Calculated properties

According to HSE, the S-Zr pair (S<sub>O</sub>–Zr<sub>Si</sub>) in quartz (silicon(IV) oxide) in P3<sub>2</sub>21, #154 (in its lowest form at each charge) (remark: the supercell may bias an open shell's anisotropy; not checked against measurements) has a change in formation energy at a hydrostatic volume change of -1.5% (charge +1, Fermi level at the valence band top) of 76 meV, a change in formation energy at a hydrostatic volume change of +1.5% (charge +1, Fermi level at the valence band top) of -62 meV, a change in formation energy at -2% biaxial strain in the (001) plane (charge +1, Fermi level at the valence band top) of 200 meV, a change in formation energy at +2% biaxial strain in the (001) plane (charge +1, Fermi level at the valence band top) of -112 meV, a change in formation energy at -1% strain under uniaxial stress along [100] in the most favourable orientation (charge +1, Fermi level at the valence band top) of -40 meV and a change in formation energy at +1% strain under uniaxial stress along [100] in the most favourable orientation (charge +1, Fermi level at the valence band top) of -74 meV.